monoclinic barium bismuthate [#12]
functional: r²SCAN+rVV10
remark: doubtful: so small a gap may close between the k-points
computed Eg: 0.06 eV